EuZnAsF [P4/nmm] / DFT-r2SCAN / shear modulus 34.5 GPa / Young's modulus 87.3 GPa / negative ratio of transverse to axial strain 0.26 / ρ_calc 6.95 g/cm³ / bulk modulus (K) 60.9 GPa / A^U 0.36
CsZn2ScBr8 [R-3, no. 148] / r2SCAN+rVV10 / E_form -1.49 eV per atom